Computed values

* Ba2InVO6 in P4/mmm: r2SCAN formation energy -2.61 eV/atom
* Ge7Si5 in P3m1, trigonal, -1.5% (10-10) biaxial strain: PBE energy relative to the unstrained cell 5.656 meV/atom, mean in-plane stress, positive in tension -2.707 GPa